Calculated properties

crystal	case	method	remark	result
clean m-HfO2(-111)	surface Hf atom (bonded to 6 O, and to F of the adsorbate; 1.4 Å below the adsorbate-free surface's top heavy atom; one of 2 alike) beside intact adsorbed SiF4, adsorbed at a surface density of 0.76 × 10¹⁴ per cm²	r2SCAN ΔSCF on r2SCAN+rVV10 geometries	its lab check passed, but had no case like this; at best metastable, as a reacted form is lower; less sure for a transition metal in a compound	Hf 4f7/2 CLS relative to the substrate component 0.23 eV; Hf 4f7/2 BE shift from the substrate line (initial-state part only) 0.12 eV; screening component of the substrate-referenced hafnium 4f7/2 binding-energy shift 0.11 eV
bare Mo(110)	Hf atom (bonded to 4 N) of intact adsorbed Hf(NEt2)4, coverage 0.65 per nm²	PBEsol ΔSCF on r2SCAN+rVV10 geometries	not checked against measurements; less sure for a transition metal in a compound	core-level Hf 4f7/2 binding-energy shift (relative to Hf bonded to 4 N in gaseous Hf(NEt2)4, after adding the adsorbate-free surface's work function) 0.25 eV
amorphous InGaZnO4 with 6.9 OH per nm²	Hf atom (in C12H33HfN4; bonded to 4 N, and to 2 O of the surface) of reacted Hf(NEtMe)4 (turned into C12H33HfN4 (with H from the slab, on Ga and O)), coverage 0.43 per nm²	HSE06 ΔSCF on r2SCAN+rVV10 geometries	not checked against measurements; one small patch, and a learned potential made the glass; the surface is metastable, as it has a lower form; other products may be lower; less sure for a transition metal in a compound	Hf 4f7/2 core-level shift (CLS) referenced to Hf coordinated by 4 N in the free Hf(NEtMe)4 molecule 0.20 eV
bare Pd(111)	Hf atom (bonded to 3 N and 5 C) of intact adsorbed HfCp(NMe2)3, coverage 0.95 per nm²	r2SCAN ΔSCF on r2SCAN+rVV10 geometries	not checked against measurements; less sure for a transition metal in a compound	core-level Hf 4f7/2 binding-energy shift (relative to Hf bonded to 3 N and 5 C in gaseous HfCp(NMe2)3, after adding the adsorbate-free surface's work function) 0.88 eV; initial-state part of the Hf 4f7/2 shift (relative to Hf bonded to 3 N and 5 C in gaseous HfCp(NMe2)3, after adding the adsorbate-free surface's work function) 3.13 eV; final-state (screening) part of the Hf 4f7/2 shift (relative to Hf bonded to 3 N and 5 C in gaseous HfCp(NMe2)3, after adding the adsorbate-free surface's work function) -2.25 eV
pristine aluminum (111) substrate	Hf atom (bonded to 4 N, and to 2 Al of the surface) of intact adsorbed Hf(NEtMe)4, adsorbed at a surface density of 0.69 × 10¹⁴ per cm²	RPBE ΔSCF on r2SCAN+rVV10 geometries	not checked against measurements; less sure for a transition metal in a compound	core-level Hf 4f7/2 binding-energy shift (relative to Hf bonded to 4 N in gaseous Hf(NEtMe)4, after adding the adsorbate-free surface's work function) -0.19 eV